{"compound": "AgTaCl6", "space_group": "R-3", "system": "at 1.5 GPa", "method": "PET-OMAD-S (machine-learned potential)", "remark": "without LO-TO splitting", "highest-frequency Γ mode without LO–TO splitting [cm⁻¹]": 373}
{"compound": "AgScSiSe4", "space_group": "#82", "method": "MS1", "calculated Eg [eV]": 1.79}
{"compound": "Li5Pt", "space_group": "#189", "method": "MACE-MPA-0 (machine-learned potential)", "volume [Å³ per atom]": 15.6}
{"compound": "CdZn2Te3", "space_group": "P31m", "method": "HSEsol", "calculated Eg [eV]": 1.73}
{"compound": "La3RhAl3Ge2", "space_group": "#189", "method": "PBEsol", "enthalpy of formation [eV/atom]": -0.80}
{"compound": "Cu2In2Sb", "space_group": "#164", "method": "PBEsol", "enthalpy of formation [eV/atom]": 0.11}
{"compound": "K2SnZn2Te4", "space_group": "#12", "method": "HISS", "volume [Å³ per atom]": 33.1}
{"compound": "Ta3RuN4", "space_group": "#164", "method": "PBEsol", "remark": "without LO-TO splitting", "highest-frequency Γ mode without LO–TO splitting [cm⁻¹]": 588}
{"compound": "SrCaBi2F10", "space_group": "#5", "method": "SOGGA", "harmonic mean of the directional hole effective masses [m₀]": 2.216}
{"compound": "VTaNbIr", "space_group": "#216", "method": "PBEsol", "Poisson's ratio from the Hill-averaged bulk and shear moduli": 0.302, "longitudinal wave speed cL in a polycrystal [km/s]": 5.330, "transverse wave speed cT in a polycrystalline solid [km/s]": 2.837, "θD^el [K]": 380.3}
{"compound": "ReB2-type RuB2", "space_group": "P63/mmc", "method": "r2SCAN", "out-of-plane (c-axis) ρλ product [10⁻¹⁶ Ω m²]": 7.524}
{"compound": "Ti4Fe", "space_group": "I4/m", "system": "at 3 GPa", "method": "r2SCAN", "calculated Eg [eV]": 0.00}
{"compound": "Ta6AgPd3", "space_group": "Amm2", "method": "HSE06", "enthalpy of formation [eV/atom]": -0.27}
{"compound": "SrLa2Cu", "space_group": "#99", "system": "fixed SrLa2Ag cell", "method": "PBEsol", "mean nearest-neighbor separation [Å]": 3.275, "average Cu-site bond length (8 nearest neighbors) [Å]": 3.208}
{"compound": "In4AlAs2P3", "space_group": "#44", "method": "LDA", "volume [Å³ per atom]": 24.9}
{"compound": "Ta3TiV2N6", "space_group": "#174", "method": "r2SCAN+SOC", "enthalpy of formation [eV/atom]": -1.32}
{"compound": "BaMgPd2Zn2", "space_group": "P-3m1", "system": "-0.5% biaxial strain in the (11-20) plane", "method": "HSE06", "N(E) within ~0.2 eV of EF [states/eV per atom]": 0.332, "energy relative to the unstrained structure [meV atom⁻¹]": 0.193, "mean biaxial stress (tension positive) [GPa]": -0.367}
{"compound": "MgCdO2", "space_group": "#160", "system": "under 4 GPa", "method": "PBEsol", "volume [Å³ per atom]": 13.5}
{"compound": "TiIrRhPt", "space_group": "#47", "method": "HSE06", "lowest optical-branch frequency at the BZ center (negative for an imaginary mode) [cm⁻¹]": 125.5}
{"compound": "Ge3SeTe2", "space_group": "#71", "method": "r2SCAN", "volumetric mass density [g/cm3]": 6.081, "mean nearest-neighbor separation [Å]": 2.892, "unit-cell parameter a [Å]": 4.141, "b [Å]": 5.873, "cell length c [Å]": 12.40, "average Ge-site bond length (6 nearest neighbors) [Å]": 2.930}
{"compound": "HgZnSSe", "space_group": "#160", "method": "r2SCAN", "lowest optical-branch frequency at the BZ center (negative for an imaginary mode) [cm⁻¹]": 18.85}
{"compound": "RuAuF6", "space_group": "#148", "method": "r2SCAN", "remark": "not the ground state", "volume [Å³ per atom]": 14.5}
{"compound": "NaAgIn2S4", "space_group": "#82", "method": "r2SCAN+rVV10", "effective mass of electrons [m₀]": 0.20}
{"compound": "Cu3AlNi2O6", "space_group": "#12", "method": "PBEsol+SOC", "N(E) within ~0.4 eV of EF [states/eV per atom]": 0.385, "largest local magnetic moment (spin contribution) [μB]": 0.802, "largest absolute orbital contribution to an atom's magnetic moment [μB]": 0.064}